Calculated properties

SevenNet-0 (machine-learned potential) predicts that Pd4Sb2Y (P42/mnm) has a volume of 19.5 Å3/atom. PET-OMat-S (machine-learned potential) gives CdHg4S4Te (I-4m2) a volume of 28.6 Å3/atom. SevenNet-l3i5 (machine-learned potential) gives Na4Nb3Se6TaTe2 (Cm) a volume of 22.1 Å3/atom. EAM (force field) gives CoNi2Pt12 (I4/m) a volume of 14.1 Å3/atom.